DFT results

Crystal & System & Theory & Remark & Result \\
\hline
gaseous MoCl5(C2H4) & - & PBE0-D3(BJ) & - & closest Mo-Cl separation between the central atom and its ligands 2.231 Å; largest Mo-Cl separation between central Mo and a ligand Cl 2.312 Å; d_Mo-C (central atom-ligand bond) 2.765 Å; q(Mo) of the central atom, IAO 1.22 e; Bader charge of the central Mo atom 2.11 e \\
anatase titania & substitutional Ni on the Ti site (NiTi) & DFT-HSE06 & this charge state isn't settled & d_min(Ni–O), q = +4 1.81 Å; off-center distance of the Ni dopant, charge state +4 0.52 Å; d_min(Ni–O), q = +2 1.81 Å; off-center distance of the Ni dopant, charge state +2 0.16 Å; d_min(Ni–O), q = -1 1.85 Å; off-center distance of the Ni dopant, charge state -1 0.00 Å \\
tetragonal P42/nmc Hf0.5Zr0.5O2 with Al substituting 6.25% of the cation sites and charge-compensating vacancies on 1.56% of the O sites & in-plane cell vectors of the polar phase's (111) plane scaled by -2% biaxial strain, own orientation of lowest energy, one special quasi-random Hf15Zr15Al2O63 cell & DFT (LDA) & the same calculation in r2SCAN+rVV10 missed its lab check; the tetragonal cell is distorted, and is tetragonal only on average & mean static relative permittivity at constant strain 33.3; static permittivity normal to the film at fixed strain, with its fourfold axis at about 55° to the film's normal 35.9; lowest principal static κ at fixed strain 19.9; intermediate principal static dielectric constant at constant strain 38.6; largest principal static relative permittivity ε^S 41.4 \\
hydroxylated (101) surface of α-cristobalite SiO2, 4.9 OH nm⁻², all single silanols & reaction O-H* + TaCl5 → O-TaCl4* + HCl (first ligand exchange), 1.63 nm² supercell & rev-vdW-DF2//r²SCAN+rVV10 & r2SCAN+rVV10 missed its lab check on barriers & transition-state energy relative to the adsorbed state 0.45 eV; apparent activation energy (TS relative to the separated reactants) -0.48 eV; Ea,rev (from an intermediate) 0.48 eV; overall barrier height, largest energy difference between any state and a later, higher one, counting desorption 0.50 eV \\